Computed values

DFT-LDA run on hexagonal NbWSe₄ [#187], neutral point defect W_Se (next to 3 Nb), 24-atom host supercell finished: electronic density of states near the Fermi level (within about 0.4 eV) = 0.230 states/eV per atom
DFT (PBEsol) run on Si3GeSn2 [P3m1] finished: electronic density of states near the Fermi level (within about 0.4 eV) = 0.086 states/eV per atom
r2SCAN meta-GGA run on IrO2 [P42/mnm], P substituting for O, 1 in 16 finished: electronic density of states near the Fermi level (within about 0.4 eV) = 0.473 states/eV per atom
RPBE run on fcc titanium finished: electronic density of states near the Fermi level (within about 0.4 eV) = 1.747 states/eV per atom
r2SCAN meta-GGA run on ZrRuNiSi2 [I-4m2] finished: electronic density of states near the Fermi level (within about 0.4 eV) = 0.448 states/eV per atom
r2SCAN meta-GGA run on rhombohedral ordered InP₀.₅As₀.₅ [#166], point defect Si_As, 25% Si substitution finished: electronic density of states near the Fermi level (within about 0.4 eV) = 0.425 states/eV per atom
TPSS run on trigonal IrAl [#156], -3% biaxial strain in the (0001) plane finished: electronic density of states near the Fermi level (within about 0.4 eV) = 0.535 states/eV per atom
DFT (PBEsol) run on trigonal SnSi₂Ge₃ [#156], vanadium incorporated on the tin sublattice, 1/4 substitution finished: electronic density of states near the Fermi level (within about 0.4 eV) = 0.195 states/eV per atom, spin polarization P close to the Fermi level = 38.22 %, net μ_spin per cell = 1.127 Bohr magnetons, max. atomic spin moment ms = 1.183 Bohr magnetons
optB88-vdW run on hexagonal TaWTe₄ [#187], neutral point defect V_Ta, 24-atom host supercell (remark: doubtful) finished: electronic density of states near the Fermi level (within about 0.4 eV) = 0.292 states/eV per atom
DFT (PBE) run on orthorhombic Ta₂NbC₃ [#71], neutral point defect V_Nb, 30-atom host supercell finished: electronic density of states near the Fermi level (within about 0.4 eV) = 0.277 states/eV per atom
optB88-vdW run on monoclinic Si₄C [#8], neutral point defect V_Si (site 1 of 8), 30-atom host supercell finished: electronic density of states near the Fermi level (within about 0.4 eV) = 0.182 states/eV per atom
DFT (PBEsol) run on TiSTe, neutral Te vacancy in a sheet, under +3% of biaxial strain in its plane, 36-atom cell finished: electronic density of states near the Fermi level (within about 0.4 eV) = 0.474 states/eV per atom, spin polarization P close to the Fermi level = 13.88 %, net μ_spin per cell = 1.546 Bohr magnetons, max. atomic spin moment ms = 0.152 Bohr magnetons
PBE+D3(BJ) run on orthorhombic ZrMoS₄ [#59], point defect Lu_Zr, 1/4 substitution finished: electronic density of states near the Fermi level (within about 0.4 eV) = 0.558 states/eV per atom
DFT (PBEsol) run on tetragonal ThGaSi [#119], neutral point defect V_Th (next to 4 Ga and 8 Si), 30-atom host supercell finished: electronic density of states near the Fermi level (within about 0.4 eV) = 0.596 states/eV per atom
r2SCAN meta-GGA run on trigonal ordered W₀.₅Mo₀.₅N [#156], point defect O_N (site 4 of 4), 1/16 substitution finished: electronic density of states near the Fermi level (within about 0.4 eV) = 0.334 states/eV per atom
DFT (PBE) run on TaSiC2 [P63mc], neutral Si interstitial, 32-atom cell finished: electronic density of states near the Fermi level (within about 0.4 eV) = 0.316 states/eV per atom